Calculated properties

Q: What does DFT (r2SCAN) give for PbZrO₃ in #62?
A: The energy per atom referenced to the Pbam structure is 10.28 meV atom⁻¹.

Q: What does DFT (LDA) give for Sr₂Mn₂O₅ in #123 (starting from the P4/mmm structure) (remark: not the ground state; doubtful: it includes the strain energy of another functional's geometry)?
A: The energy per atom referenced to the Pbam structure is 7.47 meV atom⁻¹.

Q: What does AM05 give for Zn2SiO4 in Fd-3m (remark: doubtful: it includes the strain energy of another functional's geometry)?
A: The energy per atom referenced to the Pbam structure is -30.09 meV atom⁻¹.